Computed values

| crystal | system | theory | remark | result |
|---|---|---|---|---|
| (0001)-oriented wurtzite Al₀.₆₇Sc₀.₃₃N between short-circuited titanium-terminated TiN(111) electrodes | 8 cation planes thick, ordered alloy with zigzag chains of the rarer cation, rock-salt TiN strained to fit the film, single domain, with 1/3 O added for each outermost cation at its top interface, polarized away from the top interface, at the interface that the polarization points away from | r2SCAN+rVV10 | not checked against measurements; the electrode is strained by up to 5.6%; an interface reacted; the film reconstructed here | greatest height of the film's O beyond its outermost cations 0.98 Å |
| layered hexagonal AlN alloyed with Be and Si (8.33% and 8.33% of the cation sublattice, respectively), flat layers imposed | fully relaxed Al₄₀Be₄Si₄N₄₈ supercell, one special quasi-random structure | r²SCAN | the same calculation in HSE06 missed its lab check | theoretical band gap (counting any defect levels) 3.76 eV |